Calculated properties

When the gas-phase ligand exchange Pt(acac)2 + SiH2Cl2 → Pt(acac)Cl + SiH2ClOC(CH3)(CHC(CH3)(O)) (acac: acetylacetonate) is calculated with ωB97X-D3(BJ), the relative entropy ΔS of the singlet TS in step 1 of 2 at 298 K and 1 bar (separated reactants as zero) is -165.7 J/(mol K) and the zero-point energy contribution to the transition-state enthalpy relative to the separated reactants (singlet pathway, step 1 of 2) is 1.2 kJ mol⁻¹.